First-principles data

| Compound | Functional | Remark | Γ_edge per path for hops along the step foot at 25 °C [s⁻¹] | Γ_edge per path for hops along the step foot at 100 °C [s⁻¹] | Γ_edge per path for hops along the step foot at 250 °C [s⁻¹] | Γ_edge per path for hops along the step foot at 400 °C [s⁻¹] |
|---|---|---|---|---|---|---|
| a single Mo adatom at a close-packed step of Au(100) | transition-state theory on r²SCAN+rVV10 | this method missed its lab check on barriers; the adatom is metastable, as it's lower once it enters or rearranges the surface | 74000 | 2.6e+06 | 1.5e+08 | 1.4e+09 |
| Ir monomer at a close-packed step on Pt(100) | transition-state theory on PBEsol with r²SCAN+rVV10's prefactor | the same calculation in r2SCAN+rVV10 missed its lab check on barriers; the adatom is metastable, as it's lower once it enters or rearranges the surface; functionals disagree on its spin | 2.8e-05 | 0.076 | 640 | 95000 |
| a single Rh adatom at a B step (with a triangular microfacet) of Ag(111) | transition-state theory on r²SCAN+rVV10 | this method missed its lab check on barriers; the adatom is metastable, as it's lower once it enters or rearranges the surface | 90000 | 2.7e+06 | 1.3e+08 | 1.2e+09 |
| single gold adatom at an A-type step, with its square microfacet, on Ti(0001) | transition-state theory on RPBE with PBEsol's prefactor | the same calculation in r2SCAN+rVV10 missed its lab check on barriers | 6.6e+07 | 5e+08 | 5.1e+09 | 1.8e+10 |
| a single Mn adatom at an A step (with a square microfacet) of Mg(0001) | transition-state theory on RPBE with r²SCAN+rVV10's prefactor | the same calculation in r2SCAN+rVV10 missed its lab check on barriers; the adatom is metastable, as it's lower once it enters or rearranges the surface | 9.5e+06 | 1.2e+08 | 2.2e+09 | 1.1e+10 |
| single manganese adatom at the B-type step edge, with its triangular microfacet, on rhodium (111) | transition-state theory on r²SCAN+rVV10 with PBEsol's prefactor | this method missed its lab check on barriers; the slab's magnetism may be an artefact | 4.3e+06 | 6.1e+07 | 1.3e+09 | 6.7e+09 |
| a single Cr adatom at an A step (with a square microfacet) of Al(111) | transition-state theory on PBEsol with r²SCAN+rVV10's prefactor | the same calculation in r2SCAN+rVV10 missed its lab check on barriers | 430000 | 1.1e+07 | 4.3e+08 | 3.3e+09 |